ZrSnTe4 [#10]; rSCAN (remark: doubtful: it includes the strain energy of another functional's geometry); formation energy per atom -0.54 eV atom⁻¹